Gd2S3-type Y₂O₃ (Pnma) was studied in SevenNet-0 (machine-learned potential), where its ΔE relative to Ia3̄ equals 125.1 meV atom⁻¹.